First-principles data

With r2SCAN with semicore states, we obtain for a Ga atom (bonded to 4 O at 1.81 to 1.92 Å) in amorphous In-Ga oxide (In:Ga = 1:5) (defect-free, quenched sample 8) (remark: such values missed their lab check; a learned potential made the glass) a ⁷¹Ga quadrupole coupling constant (C_Q) of 22.4 MHz.
With RPBE on rescaled rev-vdW-DF2 geometries, we obtain for outward diffusion of B at the N-terminated ε-TaN(10-11) surface (1.2 B atoms/nm², from its most stable site 2.15 to 4.3 Å deep to that up to 2.15 Å deep) (remark: not checked against measurements; the saddle leads to a state with a displaced host atom; not the effective barrier, as the route passes a lower minimum that would trap the atom) an ETS − EIS without zero-point energy of 1.15 eV.
Calculations on the gas-phase ligand-exchange reaction Al(C2H5)3 + SiCl(CH3)3 → Al(C2H5)2Cl + Si(CH2CH3)(CH3)3 with transition-state theory with Eckart tunneling on r2SCAN-D4//ωB97X-D3(BJ) (remark: not checked against measurements) yield a log₁₀[k∞(100 °C)/(cm³ molec⁻¹ s⁻¹)] of -27.4, a log₁₀[k∞(200 °C)/(cm³ molec⁻¹ s⁻¹)] of -25.0, a log₁₀[k∞(300 °C)/(cm³ molec⁻¹ s⁻¹)] of -23.4 and a log₁₀[k∞(400 °C)/(cm³ molec⁻¹ s⁻¹)] of -22.3.
Calculations on N on Si's site at the coherent twin boundary on (111) in Si in Fd-3m (charge 0, with its carrier, as in a heavily doped crystal) with HSE06 on r2SCAN geometries (remark: not checked against measurements) yield an E_seg at the site nearest the fault plane, negative for binding of 0.003 eV and a segregation energy at the lowest-energy site near the fault (negative = bound) of -0.070 eV.
With HSE06-D3(BJ)//r2SCAN+rVV10, we obtain for the etch step (*O)SiF3 + HF(g) + iPrOH(g) → *OH + CH3(CH(CH3)(OH))(g) + SiF4(g) (HF breaking the last Si-O back bond, with iPrOH as the proton's relay; once the site has reacted with 2 HF) on SiO2 (amorphous, OH surface density 4.1/nm²) (initial coordination shell of the reacting Si: 3 F at 1.56, 1.57 and 1.57 Å plus 1 O at 1.60 Å, scissile bond 1.60 Å, supercell area 1.45 nm²) (remark: not checked against measurements; one patch of a glass that a learned potential made; one site of one small amorphous model; the surface is metastable, as it has a lower form) a combined adsorption energy E_ads of both molecules in the pre-reaction complex (negative if favourable) of -1.29 eV, a reaction energy ΔEr (free reactants → free products) of -0.15 eV, a reaction energy before product desorption (relative to isolated reactants) of -0.75 eV and a desorption energy E_des of both gas-phase products of 0.60 eV.
With PBEsol on HSE06 geometries, we obtain for a Zr-on-Hf substitution paired with a N-on-O substitution in monoclinic HfO2 in P21/c, no. 14 (charge +2, spin 1/2, on the O site with 3 Hf at a mean 2.08 Å, about C1 symmetry, nucleus: Hf with 6 O at 2.05 to 2.23 Å and 1 N at 2.24 Å, 2.24 Å from the atom with the most spin) an atomic spin population (Voronoi partitioning) of -0.003 electrons.
With rev-vdW-DF2, we obtain for HfCp(NH)Cl3 adsorbed on Hf/N-terminated HfN(100) a nearest-neighbour distance from adsorbate Hf to surface Hf of 3.49 angstrom, a shortest adsorbate-to-substrate Cl–Hf bond distance of 2.59 angstrom, a shortest adsorbate-to-substrate N–Hf bond distance of 2.12 angstrom, a d_max(Hf-C) within the adsorbate of 2.53 angstrom, an intramolecular C–C bond length of the adsorbed species of 1.42 angstrom and a d_max(Hf-Cl) within the adsorbate of 2.68 angstrom.
Calculations on an ordered monolayer of the phosphonic acid C6H2F5O3P (R-PO(OH)2 → RPO3H* + ½ H2, R = pentafluorophenyl) on clean copper (100) surface (3.16 × 10¹⁴ molecules/cm², 2 per cell) with optB88-vdW on rev-vdW-DF2 geometries (remark: not checked against measurements; noisy by about 0.05 eV) yield a bare-substrate work function of 4.82 eV.
With HSE06 on r2SCAN geometries, we obtain for MgZnO2 (Pmc21) with In on 12.5% of the Zn sites (2.6×10²¹ cm⁻³) (ordered alloy, periodic array of neutral dopants, at the undoped r2SCAN lattice, no spin-orbit coupling) (remark: this method missed its lab check) a theoretical host band gap change from the same number of free electrons alone (jellium countercharge, no dopant atoms) of -0.304 eV, an increase in the absorption threshold energy on adding the same number of electrons to the undoped host in jellium of 1.417 eV, an electron optical mass in the jellium-doped pure host at equal carrier density of 0.547 m₀ and an unscreened ħω_p (undoped host, same electron count, jellium background) of 2.58 eV.
With r2SCAN, we obtain for an P atom dissolved interstitially in amorphous Ta50Si20N30 (relaxed from the largest voids, site-averaged) (remark: a learned potential made the glass) a Bader charge of P at the saddle point of the lowest-barrier hop of -1.40 e, a volume of the Bader basin of P at the easiest hop's saddle of 18.8 Å^3, an on-site magnetic moment of phosphorus at the saddle point of the lowest-activation-energy hop of 0 μ_B and a distance between P and the closest neighboring atom at the saddle point of the lowest-barrier jump of 2.29 angstrom.
Calculations on a Sc-on-Ru substitution in RuSi in Pm-3m, no. 221 (element-rich limits at μi = μi(pure element) or where a vacancy formation energy reaches zero, other compounds neglected) with RPBE on r2SCAN geometries (remark: not checked against measurements; may not be converged with the cell's size) yield a solution energy of Sc under Ru-rich conditions, relative to bulk Sc of 1.09 eV and a solution energy of Sc under Si-rich conditions, relative to bulk Sc of 0.62 eV.
With HSE06, we obtain for interstitial H near the interface of Al2O3 on Si(001) (0.8 Å into the Si from interface 1, the upper (001) face of Si against Al2O3, bonded to 1 O at charge +1, bonded to 1 Si at charge -1, Fermi level at the VBM of Si, against H2 molecules) (remark: one site in one model; not checked against measurements) a defect formation energy E_f for q = 0 of 1.43 eV.
Calculations on the reaction Rh(C2H4)2(acac)* + O* → Rh(C2H4)2* + CH3C(O)2CHC(CH3)O* on Rh(111) precovered with 7.6 O per nm² (1.57 nm² cell, acac: acetylacetonate) with harmonic transition-state theory on optB88-vdW//rev-vdW-DF2 (remark: the same calculation in rev-vdW-DF2 missed its lab check on clean surfaces' barriers; the layer has a lower arrangement that the search missed; the barrier may be too high, as the path starts above the reactants' lowest state; the layer rearranges into a higher form than its reference, and a lower one may exist; the search may have missed a lower arrangement of the layer; the barrier may be too low, as DFT didn't follow the whole path; DFT didn't follow the whole path; may be too fast, as any rise to the separated fragments isn't counted) yield a log₁₀(k1/s⁻¹), forward step, per site with θ = 1 for each adsorbed reactant, T = 200 °C of -8.8, a log₁₀(k1/s⁻¹), forward step, per site with θ = 1 for each adsorbed reactant, T = 300 °C of -5.2 and a log₁₀(k1/s⁻¹), forward step, per site with θ = 1 for each adsorbed reactant, T = 400 °C of -2.7.
With r2SCAN, we obtain for vacancy-assisted Ti migration in Nb2N in P-31m, no. 162 (replacing niobium, with a niobium-site vacancy as its partner) (remark: not checked against measurements) an impurity–vacancy binding energy (positive if attractive) of -0.01 eV.
With r2SCAN, we obtain for TaAl3 in I4/mmm, no. 139 (D0₂₂, [111] uniaxial-stress tension (transverse and shear stresses zero)) (remark: past the first instability in r2SCAN) a true tensile stress at 30% strain of 22.2 GPa.
Calculations on interstitial K in zinc-blende CdS in F-43m with DD-RSH-CAM yield a K–Cd nearest-neighbour bond length for charge +1 of 2.86 angstrom.